Calculated properties

KF3 in P212121 by r2SCAN => ΔHf -1.6 eV per atom
La12Co2Ir5 in C2/m by r2SCAN => 5d-projected local density of states at the Fermi level per eV per lanthanum atom 0.81, 4f-projected local density of states at the Fermi level per eV per lanthanum atom 0.076, 3d-projected local density of states at the Fermi level per eV per cobalt atom 0.36, 5d-projected local density of states at the Fermi level per eV per iridium atom 0.19